## substrate-free ZrO2 film 5 cation layers thick, cut parallel to the (101) plane of the tetragonal P42/nmc crystal, indexed in a 3.6 × 3.6 × 5.2 Å basis, double-sided NH3 adsorption, 3 per side per 45 Å² cell
r2SCAN+rVV10 results
remark: not checked against measurements; it may have no barrier to the lower form; only metastable
cation interlayer relaxation Δd_1,2 vs. bulk (counted from the surface inward, top and bottom averaged): 0.9 %
cation interlayer relaxation Δd_2,3 vs. bulk (counted from the surface inward, top and bottom averaged): 0.5 %

## alpha-AlF3, La dopant on an Al site
DD-RSH-CAM results
remark: less sure for a partly filled d or f shell; the carriers may be the host's own; a charge may not be stable; the host's gap may be too wide
(+/2+) double donor level above the valence band: 3.36 eV
(+/2+) double donor level below the conduction band: 12.16 eV

## bare W(110), C atom (in C4H10AlO; bonded to 3 H and C; one of 2 alike) of reacted AlMe2(OiPr) (split into C4H10AlO (on W) and CH3 (on W)), coverage 0.88 per nm²
r2SCAN ΔSCF on r2SCAN+rVV10 geometries results
remark: its lab check passed, but had no case like this; other products may be lower
C 1s core-level binding energy relative to EF (calibrated against one experimental peak): 284.78 eV

## freestanding HfO2 membrane with (-111) faces and 6 cation layers, derived from the monoclinic P21/c polymorph, Lu-doped in the top cation layer, 2 Lu on Hf sites and 1 oxygen vacancy per 44 Å², unpassivated
r2SCAN+rVV10 results
remark: not checked against measurements
average effective coordination number of Lu: 5.4
⟨d_bond⟩ of Lu: 2.201 angstrom
average net Bader charge per Lu atom: 2.13 e
shortest Lu–Lu distance: 3.43 angstrom
shortest Lu–vacancy distance d(Lu–V_O): 2.18 angstrom
change in bond vectors far from the dopant atoms (mean): 0.01 angstrom

## α-Al2O3 in R-3c, Ge on Al's site next to interstitial H, in its lowest form at each charge
HSE06 results
remark: not checked against measurements
Ω_rel for q = -1 with EF at the valence-band maximum: 12.3 Å³
relaxation volume at charge -1, Fermi level at the bottom of the conduction band: 4.0 Å³

## β-Si3N4(0001) terminated with 6.0 NH2 and 6.0 NH groups per nm², reaction N-H* + Ru(EtCp)(dmpd) → N-Ru(EtCp)* + Hdmpd (first ligand exchange; dmpd = 2,4-dimethylpentadienyl), 1.50 nm² supercell
r2SCAN+rVV10 results
remark: this method missed its lab check on barriers
activation barrier relative to the adsorbed state: 1.78 eV
energy of the transition state above the separated reactants: 1.06 eV
reverse reaction barrier relative to the adsorbed product state: 0.43 eV
energetic span of the reaction path, desorption included (largest rise from any state to a later one): 2.01 eV

## CH3CCH surface species on C54-TiSi2(131) with Si and Ti in the outermost layer (axis lengths a < b < c)
RPBE//rev-vdW-DF2 results
remark: the same calculation in rev-vdW-DF2 missed its lab check
adsorption energy (negative values indicate binding): -1.95 eV
E_form using CH4 gas and H2 gas as references: 3.01 eV

## gaseous FeCpCl(CO)2⁺, doublet, cation of: dicarbonylchloro(cyclopentadienyl)iron
ωB97X-D3(BJ) results
q_Hirshfeld(Fe): 0.16 e
Hirshfeld charge of the cyclopentadienyl ligand: 0.54 e
q_Hirshfeld(Cl): -0.13 e
q_Hirshfeld per CO ligand: 0.21 e
Hirshfeld ρs(Fe): 0.91
Hirshfeld ρ_spin(Cp): -0.05

## a 3-atom Ru cluster on bare RuAl(110), lowest form found, unreacted with the surface
PBEsol results
remark: the same calculation in r2SCAN+rVV10 missed its lab check
Eb/n relative to isolated adatoms (positive = attractive): 0.26 eV
energy cost of splitting off one atom as an isolated adatom: 0.45 eV
ΔE per atom relative to bulk metal: 1.39 eV
Eb/n relative to isolated gas-phase atoms (positive = bound): 6.38 eV

## gas-phase reaction HfCpCl3 + SiH3NHSiH3 → Hf(N(SiH3)2)Cl3 + CpH, second reactant: a molecular model of an imide bridge; surface modeled: silicon nitride
PW6B95-D3(BJ)//ωB97X-D3(BJ) results
remark: not checked against measurements
heat of reaction ΔH at 298 K: 78.1 kJ mol⁻¹

## an isolated pair of neutral Y and Sb atoms, lowest electronic state found, positive if the Sb end is positive
scalar-relativistic r2SCAN results
dipole moment at a separation of 0.3 Å: -2.80 D
dipole moment at a separation of 0.35 Å: -2.30 D
dipole moment at a separation of 0.4 Å: -2.59 D
dipole moment at a separation of 0.45 Å: -0.68 D
dipole moment at a separation of 0.5 Å: -3.48 D
dipole moment at a separation of 0.6 Å: -4.51 D

## amorphous SiO2 with one OH group to six Si (modelled as Si36O75H6), reaction Si-OH + HCl → Si-Cl + H2O of one molecule with one Si-OH bond, mean over 3 typical bonds
rev-vdW-DF2 on r2SCAN+rVV10 geometries results
remark: the same calculation in r2SCAN+rVV10 missed its lab check on reaction energies; the glass is a bond-switching model
ΔE_rxn (vs. free molecule + empty glass, by-product removed to the gas phase, negative = favourable): 0.31 eV

## ordered Ga0.25Al0.75P in P-43m, Er dopant on an Al site, ordered structure, atoms exchanged with the bulk elements
HSE06 results
remark: the guest's 4f shell is frozen; not checked against measurements
E_form (EF at midgap): 0.11 eV
ground-state defect charge for EF − EV = Eg/2: 0.00 e
defect formation energy at the valence band maximum (q = 0): 0.11 eV

## InGaZnO4 quenched into the amorphous state at 270 K ps⁻¹, O atom (neighbours Ga at 1.93 Å (which has 6 O), Ga at 1.95 Å (5 O), In at 2.18 Å (5 O)), sample 1, generated by quenching, no defect introduced, smeared by 1 eV, energy axis anchored to the peak position measured for ZnO
r2SCAN with half a core hole results
remark: not checked against measurements; a learned potential made the glass
X-ray absorption cross-section σ at O K-edge peak 1 of 4: 0.72 Mb
O K-edge absorption cross section at the 2nd of 4 peaks: 0.91 Mb
σ_abs at the 3rd of 4 O K-edge peaks: 1.13 Mb
σ_abs at the 4th of 4 O K-edge maxima: 0.45 Mb

## amorphous HfO2 sandwiched between two Ru(0001) electrodes, Hf atom (bonded to 5 O at 2.09 to 2.15 Å and 2 Ru at 2.86 to 3.27 Å; 2.0 Å from the defect's centre; 2.6 Å into the amorphous HfO2 from the electrode's outer plane) at an O vacancy (2.2 Å into the amorphous HfO2 from the electrode's outer plane) in a stack
r2SCAN ΔSCF results
remark: atoms' shifts narrowly missed their lab check; one small model of the interface; the stack has a lower, rebuilt form; includes a wider rearrangement of the stack; a final state screened by an electron from the metal, up to 1 eV under the poorly screened one; the shift's zero is unsure by a few tenths of an eV; the frozen core made Hf's shifts 21% too large in test molecules
ΔBE(Hf 4f) vs. the defect-free a-HfO2 average at 3–5.5 Å from the metal: -0.42 eV

## GaMe3 adsorbed on 4H-SiC(0001), with one H on each top Si atom, adsorbed as the whole molecule, 1.02 per square nanometre
ωB97M-V//r2SCAN+rVV10 results
remark: not checked against measurements
E_ads (negative for stable adsorption): -0.43 eV

## Si dangling bond with two C back-bonds and one N back-bond near the nitridated SiO2/4H-SiC(11-20) interface, 0.6 Å into the 4H-SiC from interface 2, total charge 0, reaction: Si• + NH3 → Si-NH2 + H
r2SCAN+rVV10 + transition-state theory with a kT/h prefactor results
remark: one path at one site in one model; the bonds that change differ from those named; not checked against measurements
log10 kf (kf in s⁻¹, ZPE-corrected) at 125 °C: -6.0
log10 kf (kf in s⁻¹, ZPE-corrected) at 400 °C: 1.9
decadic logarithm of the ZPVE-corrected rate constant of the reverse reaction in s⁻¹ at 125 °C: 4.6
decadic logarithm of the ZPVE-corrected rate constant of the reverse reaction in s⁻¹ at 400 °C: 8.2

## a free-standing (001) film of 6 cation layers cut from anatase (I41/amd) TiO2, 2×2 cell, with 3 × (O replaced by NH) on each face per 57 Å² cell
one-shot HSE06 on r2SCAN+rVV10 orbitals and geometries results
remark: not checked against measurements; these methods wrongly put other TiO2 phases below rutile
energy relative to the bulk rutile (P42/mnm) phase and free NH3 and H2O at 0 K: 428.1 meV per cation
E_bulk(parent crystal) − E_bulk(rutile, P42/mnm): -90.5 meV per cation

## 4H-SiC (P63mc) with As on 2.78% of the Si sites (1.3×10²¹ cm⁻³), periodic array of neutral dopants, site beside 4 C (quasi-cubic), at the undoped r2SCAN lattice, site symmetry 3m, no spin-orbit coupling
LAK on r2SCAN geometries results
remark: not checked against measurements; another form is close in energy, and other methods may prefer it
VBM energy of the doped crystal relative to the pristine VBM, after alignment at the host cores: -0.042 eV
Bloch spectral weight of the VB edge: 99 %
fraction of the valence band edge state on arsenic: 0.4 %
ΔEC on doping (host-core aligned): -0.095 eV
spectral weight retained by the conduction band edge: 99 %
percentage contribution of arsenic to the conduction band minimum (CBM): 3.9 %

## Si in Fd-3m, Sb_Si at the (111) extrinsic stacking fault, in the q = +1 charge state
PBEsol on rescaled r2SCAN geometries (VASP) results
remark: not checked against measurements
ΔE_seg (site adjacent to the fault plane, nearest position, negative = segregation favored): 0.001 eV
minimum segregation energy among sites near the fault, negative if attractive: -0.048 eV

## Sc substituting for Al at the Σ5 (310)[001] symmetric tilt grain boundary in L12 Al3Sc, substituting for Al 2.2 Å from the boundary plane, one antisite atom per 1.06 nm²
r2SCAN results
remark: not checked against measurements
segregation energy relative to a substitutional site in bulk Al3Sc (negative = favorable segregation): -0.70 eV

## amorphous MoO3 with 4.1 × 10¹⁴ OH/cm² (model of Mo native oxide), reaction [C2H5O]* + Hf(NMe2)4 → NMe2* + [C2H5O]Hf(NMe2)3 (Hf(NMe2)4 = tetrakis(dimethylamido)hafnium) at a full inhibitor layer of ethanol (bound by EtOH + OH* → C2H5O* + H2O; 3.4 per nm²), 10 Pa gas pressure, 1.46 nm² cell
transition-state theory on r2SCAN+rVV10 results
remark: not checked against measurements; from a constrained structure, not a true saddle; one patch of a glass that a learned potential made; with estimated vibrations
common logarithm of the net per-site reaction rate in s⁻¹ at 150 °C, competition from other reactions ignored: 4.1
common logarithm of the net per-site reaction rate in s⁻¹ at 250 °C, competition from other reactions ignored: 4.1
common logarithm of the net per-site reaction rate in s⁻¹ at 350 °C, competition from other reactions ignored: 4.0

## the gas-phase dissociation Se(SiH3)Cl → SeCl + SiH3
r2SCAN-D4//ωB97X-D3(BJ) results
remark: not checked against measurements
bond dissociation energy at 0 K: 2.85 eV

## vacancy-compensated Si-doped zinc-blende Al0.67Sc0.33N (Si on 18.8% and vacancies on 6.25% of cation sites), cell and ions relaxed to zero stress, single Al20Sc16Si9N48 SQS cell
HSE06 on r2SCAN+rVV10 geometries results
remark: not checked against measurements
E_VBM − E_VBM(wurtzite), aligned at the anions: 0.04 eV
shift of the conduction band minimum from its wurtzite-phase value, referenced to the anions: -0.39 eV

## H2SO4-mediated Si–O bond scission in the SiO2 model cluster Si(OH)3-OSiH3 in water, with 3 extra water molecules treated explicitly, 1 mol L⁻¹ preassembled etchant, via an associative pathway
LC-ωPBE-D3(BJ)/SMD//B3LYP-D4 results
remark: this method missed its lab check
overall free-energy barrier ΔG‡ (25 °C, largest climb from the reactants or any earlier minimum): 69.9 kJ mol⁻¹
log10(k_Eyring/s⁻¹) per bond at 25 °C with 1 mol/L pre-associated etchant: 0.5

## amorphous In-Ga-Zn-O (In:Ga:Zn = 2:2:1), 28 Ga atoms, pristine, quenched model 6
r2SCAN results
remark: not checked against measurements; a learned potential made the glass
average initial-state Ga 1s binding energy shift of the 19 atoms coordinated by 4 O, relative to the average over all Ga atoms: 0.00 eV
average initial-state Ga 1s binding energy shift of the 9 atoms coordinated by 5 O, relative to the average over all Ga atoms: 0.00 eV

## Ag5 cluster on Ir(111), adsorbed without reacting with the surface
PBEsol results
remark: the same calculation in r2SCAN+rVV10 missed its lab check
energy of the heaped or upright form less the flat-lying form: 0.56 eV

## 3R-MoS2, Al dopant on a Mo site, using elemental reference phases for the atomic chemical potentials
r2SCAN+rVV10 with HSE06 band edges results
remark: not checked against measurements
E_form (EF at midgap): 2.78 eV
ground-state defect charge for EF − EV = Eg/2: -1 e

## adsorbed rhodium cluster of 2 atoms on clean TaC(100), lowest-energy structure found, unreacted with the surface
PBEsol results
remark: the same calculation in r2SCAN+rVV10 missed its lab check
Eb/n relative to isolated adatoms (positive = attractive): 0.33 eV
energy cost of splitting off one atom as an isolated adatom: 0.66 eV
ΔE per atom relative to bulk metal: 0.75 eV
Eb/n relative to isolated gas-phase atoms (positive = bound): 5.93 eV

## gaseous Ru(CO)3(N2)⁺, doublet, cation of: tricarbonyl(dinitrogen)ruthenium
ωB97X-D3(BJ) results
q_Hirshfeld(Ru): 0.43 e
minimum Hirshfeld charge on a single CO ligand: 0.11 e
highest Hirshfeld charge on any carbonyl ligand: 0.14 e
Hirshfeld charge on the dinitrogen ligand: 0.17 e
Hirshfeld ρs(Ru): 0.97
spin population per CO ligand (Hirshfeld): 0.01

## cyclo[CCHCHCHCH]* on Si-terminated CoSi2(111)
RPBE//rev-vdW-DF2 results
remark: the same calculation in rev-vdW-DF2 missed its lab check
E_form using CH4 gas and H2 gas as references: 7.08 eV

## gaseous CS2⁻, doublet, anion of: carbon disulfide
ωB97X-D3(BJ) results
vibrational zero-point energy: 0.138 eV